a 5-layer stack of BN in Ab Ca Ac Cb Bc stacking, sites lettered from the bottom, anions in capitals
functional: r2SCAN+rVV10
in-plane lattice constant held at the single-layer value: 2.498 Å

few-layer MoS2 (N = 5, stacking order AbA BcB AbA BcB AbA), stacking written from the bottom layer up, anion sites capitalized
functional: optB86b-vdW
remark: not checked against measurements
in-plane lattice constant held at the single-layer value: 3.161 Å
interlayer E_bind (per interface): 25.23 meV/Å²
electrostatic potential step Δφ across the slab (vacuum above minus below): 0.0 mV
out-of-plane 2D polarization (positive upward): 0.000 pC/m

a bilayer of α-In2Se3 (fourfold side down) on α-In2Se3 (fourfold side up) sliding from AcBbA BcCaB to AcBbA CaAbC stacking, at +1% biaxial strain, sites lettered from the bottom, anions in capitals
functional: rev-vdW-DF2
remark: not checked against measurements; a layer's own planes slip at some shifts, so it may keep its form only by symmetry
lattice constant set equal to that of the correspondingly strained monolayer: 4.097 Å
change in the electrostatic potential step (top vacuum minus bottom vacuum): 12.6 mV
switchable 2D polarisation (half the magnitude of the change in vertical dipole per unit area): 0.056 pC/m

5-layer stack of WS2 in AbA BcB CbC BaB AbA stacking, stacking written from the bottom layer up, anion sites capitalized
functional: r2SCAN+rVV10
in-plane lattice constant held at the single-layer value: 3.173 Å

a 5-layer stack of WSe2 in AbA BcB AbA BaB AbA stacking, sites lettered from the bottom, anions in capitals
functional: r2SCAN+rVV10
in-plane lattice constant held at the single-layer value: 3.303 Å

monolayer WSe2 on bilayer MoSe2 with the bottom-to-top stacking sequence AbA CaC AcA, site order bottom to top, uppercase = anion, coherently strained layers
functional: DFT-LDA
remark: not checked against measurements
lattice parameter a: 3.247 Å
electrostatic potential step Δφ across the slab (vacuum above minus below): 114.2 mV
out-of-plane 2D polarization (positive upward): 1.011 pC/m

3-layer stack of InSe in AbbA CaaC AbbA stacking, stacking written from the bottom layer up, anion sites capitalized
functional: rev-vdW-DF2
remark: not checked against measurements
in-plane lattice constant held at the single-layer value: 4.035 Å
interlayer E_bind (per interface): 15.86 meV/Å²
electrostatic potential step Δφ across the slab (vacuum above minus below): 0.0 mV
out-of-plane 2D polarization (positive upward): 0.000 pC/m